transition-state theory on HSE06-D3(BJ)//r²SCAN+rVV10 predicts that the etch step (*N)2(*NH)SiF + HF(g) → (*N)2SiF2···*NH2 (HF adding across the Si-N back bond (to *NH); biaxially strained by -4%) on β-Si3N4(0001) (NH2: 6.0 nm⁻², NH: 6.0 nm⁻²) (periodic slab with a lateral area of 1.38 nm²) (remark: r2SCAN+rVV10 missed its lab check on barriers; a lower path may exist) has a log10 of the rate constant of crossing the barrier in s⁻¹ (from the adsorbed state, 25 °C) of -19.4, a log10 of the rate constant of crossing the barrier in s⁻¹ (from the adsorbed state, 250 °C) of -5.7 and a log10 of the rate constant of crossing the barrier in s⁻¹ (from the adsorbed state, 600 °C) of 1.6.

transition-state theory on HSE06-D3(BJ)//r²SCAN+rVV10 with a ωB97M-V cluster correction predicts that the etch step (*O)SiF3 + *Si-F → *O-*Si + SiF4(g) (SiF4 leaving, with a neighbour's F; once the site has reacted with 2 HF) on amorphous SiO2 slab carrying 4.1 F atoms per nm² of surface (reaction site: Si, initial bonds to F: 1.56, 1.57 and 1.57 Å, to O: 1.60 Å, bond broken: 1.60 Å, cell area: 1.45 nm²) (remark: r2SCAN+rVV10 missed its lab check on barriers; one patch of a glass that a learned potential made; one site of one small amorphous model; the surface is metastable, as it has a lower form) has a log10 of the rate constant of crossing the barrier in s⁻¹ (25 °C) of -46.0, a log10 of the rate constant of crossing the barrier in s⁻¹ (250 °C) of -21.4 and a log10 of the rate constant of crossing the barrier in s⁻¹ (600 °C) of -8.4.